We ran DFT-r2SCAN on Sr2ScSbO6 in P21/c and found that its bulk modulus B is 159 GPa.
We ran r2SCAN+rVV10 on K2PtTe3 in C2/m and found that its bulk modulus B is 31 GPa.
When Zn6Hf7N14 in P3 is calculated with DFT-r2SCAN, the bulk modulus B is 175 GPa.
When InHf2S4 in Cmcm is calculated with DFT-r2SCAN, the bulk modulus B is 70 GPa.
When Hf2Zr4Pb2SnC4 in P3m1 is calculated with DFT-r2SCAN, the bulk modulus B is 134 GPa.
We ran DFT-r2SCAN on CuZr2(AsO4)3 in R-3c and found that its bulk modulus B is 93 GPa.
We ran r2SCAN+rVV10 on TiSnMoO7 in P21/m and found that its bulk modulus B is 94 GPa.
When Ca3Lu2Ge5 in Pbcm is calculated with DFT-r2SCAN, the bulk modulus B is 65 GPa.
We ran DFT-r2SCAN on BaYPt4 in F-43m and found that its bulk modulus B is 142 GPa.
We ran DFT-r2SCAN on Li2Al7O2N6F in I-4m2 and found that its bulk modulus B is 144 GPa.
When Zn3Ge5Re4O6N10 in Cm is calculated with DFT-r2SCAN, the bulk modulus B is 242 GPa.
When CsTi9Sn3Bi4 in P-6m2 is calculated with r2SCAN+rVV10, the bulk modulus B is 40 GPa.
When Sr5Ir4As4Br2F4 in I4/mmm is calculated with DFT-r2SCAN, the bulk modulus B is 57 GPa.
We ran r2SCAN+rVV10 on NaCaMgZrCo3Si3 in P4/nmm and found that its bulk modulus B is 47 GPa.
When Sc4C2SCl in R-3m is calculated with DFT-r2SCAN, the bulk modulus B is 108 GPa.
When Sc5Hg2B8 in Immm is calculated with DFT-r2SCAN, the bulk modulus B is 139 GPa.